Simulation summary

## BaAgAuGeS4 (space group C2)
r²SCAN+rVV10 results
ratio of bulk modulus to shear modulus: 2.70
longitudinal speed of sound: 3.34 km/s
sound velocity vT (shear mode): 1.66 km/s
vm: 1.87 km/s
Debye characteristic temperature: 193 K
minimum lattice contribution to the thermal conductivity: 0.45 W/m-K

## Cu3SbF12 (space group #229)
DFT (r2SCAN) results
remark: metallic, and in good metals electrons carry most of the heat
ratio of bulk modulus to shear modulus: 2.66
longitudinal speed of sound: 5.99 km/s
sound velocity vT (shear mode): 3.00 km/s
vm: 3.36 km/s
Debye characteristic temperature: 410 K
minimum lattice contribution to the thermal conductivity: 1.1 W/m-K

## MnC10O2N8H8 (space group #2)
r²SCAN+rVV10 results
ratio of bulk modulus to shear modulus: 2.13
longitudinal speed of sound: 4.14 km/s
sound velocity vT (shear mode): 2.23 km/s
vm: 2.48 km/s
Debye characteristic temperature: 336 K
minimum lattice contribution to the thermal conductivity: 0.99 W/m-K

## Cu2MnAlSe4 (space group I-4)
DFT (r2SCAN) results
remark: metallic, and in good metals electrons carry most of the heat
ratio of bulk modulus to shear modulus: 3.50
longitudinal speed of sound: 4.28 km/s
sound velocity vT (shear mode): 1.95 km/s
vm: 2.19 km/s
Debye characteristic temperature: 233 K
minimum lattice contribution to the thermal conductivity: 0.58 W/m-K

## La4SnSbTe2 (space group #10)
r²SCAN+rVV10 results
remark: metallic, and in good metals electrons carry most of the heat
ratio of bulk modulus to shear modulus: 1.79
longitudinal speed of sound: 3.93 km/s
sound velocity vT (shear mode): 2.22 km/s
vm: 2.47 km/s
Debye characteristic temperature: 226 K
minimum lattice contribution to the thermal conductivity: 0.44 W/m-K

## DyPd2Si (space group Pnma)
DFT (r2SCAN) results
remark: metallic, and in good metals electrons carry most of the heat
ratio of bulk modulus to shear modulus: 2.64
longitudinal speed of sound: 4.65 km/s
sound velocity vT (shear mode): 2.34 km/s
vm: 2.62 km/s
Debye characteristic temperature: 301 K
minimum lattice contribution to the thermal conductivity: 0.77 W/m-K

## NiAuF (space group #36)
DFT (r2SCAN) results
remark: metallic, and in good metals electrons carry most of the heat
ratio of bulk modulus to shear modulus: 2.23
longitudinal speed of sound: 3.56 km/s
sound velocity vT (shear mode): 1.88 km/s
vm: 2.11 km/s
Debye characteristic temperature: 256 K
minimum lattice contribution to the thermal conductivity: 0.68 W/m-K

## Zn2SnGeP4 (space group #82)
DFT (r2SCAN) results
ratio of bulk modulus to shear modulus: 1.62
longitudinal speed of sound: 5.73 km/s
sound velocity vT (shear mode): 3.34 km/s
vm: 3.70 km/s
Debye characteristic temperature: 398 K
minimum lattice contribution to the thermal conductivity: 0.90 W/m-K

## ZrCuZnSn (space group #47)
DFT (r2SCAN) results
remark: metallic, and in good metals electrons carry most of the heat
ratio of bulk modulus to shear modulus: 1.74
longitudinal speed of sound: 4.97 km/s
sound velocity vT (shear mode): 2.84 km/s
vm: 3.15 km/s
Debye characteristic temperature: 361 K
minimum lattice contribution to the thermal conductivity: 0.88 W/m-K

## Ca3YB24 (space group #65)
DFT (r2SCAN) results
remark: metallic, and in good metals electrons carry most of the heat
ratio of bulk modulus to shear modulus: 1.75
longitudinal speed of sound: 10.1 km/s
sound velocity vT (shear mode): 5.77 km/s
vm: 6.42 km/s
Debye characteristic temperature: 887 K
minimum lattice contribution to the thermal conductivity: 2.6 W/m-K

## Ti5RhZn4 (space group #123)
DFT (r2SCAN) results
remark: metallic, and in good metals electrons carry most of the heat
ratio of bulk modulus to shear modulus: 3.21
longitudinal speed of sound: 5.32 km/s
sound velocity vT (shear mode): 2.49 km/s
vm: 2.81 km/s
Debye characteristic temperature: 338 K
minimum lattice contribution to the thermal conductivity: 0.94 W/m-K

## FeNi4Ir2 (space group #12)
DFT (r2SCAN) results
remark: metallic, and in good metals electrons carry most of the heat
ratio of bulk modulus to shear modulus: 2.25
longitudinal speed of sound: 5.31 km/s
sound velocity vT (shear mode): 2.81 km/s
vm: 3.14 km/s
Debye characteristic temperature: 408 K
minimum lattice contribution to the thermal conductivity: 1.2 W/m-K

## PaIr3 (space group #221)
DFT (r2SCAN) results
remark: metallic, and in good metals electrons carry most of the heat
ratio of bulk modulus to shear modulus: 1.99
longitudinal speed of sound: 4.80 km/s
sound velocity vT (shear mode): 2.63 km/s
vm: 2.93 km/s
Debye characteristic temperature: 341 K
minimum lattice contribution to the thermal conductivity: 0.85 W/m-K

## Tm4Ni2InGe4 (space group #12)
DFT (r2SCAN) results
remark: metallic, and in good metals electrons carry most of the heat
ratio of bulk modulus to shear modulus: 1.59
longitudinal speed of sound: 4.42 km/s
sound velocity vT (shear mode): 2.59 km/s
vm: 2.87 km/s
Debye characteristic temperature: 320 K
minimum lattice contribution to the thermal conductivity: 0.75 W/m-K

## Sc2MnNi9 (space group #123)
DFT (r2SCAN) results
remark: metallic, and in good metals electrons carry most of the heat
ratio of bulk modulus to shear modulus: 1.96
longitudinal speed of sound: 6.02 km/s
sound velocity vT (shear mode): 3.31 km/s
vm: 3.69 km/s
Debye characteristic temperature: 480 K
minimum lattice contribution to the thermal conductivity: 1.3 W/m-K

## germanium monoselenide (space group #59)
DFT (r2SCAN) results
ratio of bulk modulus to shear modulus: 1.33
longitudinal speed of sound: 3.16 km/s
sound velocity vT (shear mode): 1.94 km/s
vm: 2.14 km/s
Debye characteristic temperature: 222 K
minimum lattice contribution to the thermal conductivity: 0.47 W/m-K